Computed values

Calculations on Li2Na2K4TeSe3 [No. 42] with r²SCAN+D4 yield a computed band gap of 2.86 eV.